RPBE gives S at the Σ3 (111)[1-10] symmetric tilt grain boundary in bcc W (one solute atom per 0.70 nm²) (remark: the same calculation in r2SCAN missed its lab check) a solute segregation energy to the lowest-energy site from a substitutional site in bulk W (negative if bound) of -2.67 eV.
r²SCAN gives Mo at the W(001)/TiN(001) coincidence interface (one solute per 0.80 nm² of interface, lattice-matched at 8:9 surface cells with a 45° twist, mismatch strain of -0.2% and -0.2% taken up by TiN) (remark: not checked against measurements; an idealized interface, with no sites tried inside the TiN) a solute segregation energy to the lowest-energy site from a substitutional site in bulk W (negative if bound) of -0.41 eV.